Simulation summary

Task: estimate the r2SCAN+rVV10 result for a surface O atom (bonded to 3 Si; 3.7 Å below the adsorbate-free surface's top heavy atom) beside reacted SiPh(OMe)3 (split into C8H11O2Si (on O) and CH3O (on Si)) on SiO2 (amorphous, dried, strained and exposed Si, free OH: 1.4/nm²) (coverage 0.69 per nm²) (remark: one small patch, and a learned potential made the glass; the surface is metastable, as it has a lower form; other products may be lower).
Answer: shortest O-Si bond distance 1.71 Å and maximum O–Si bond length 2.01 Å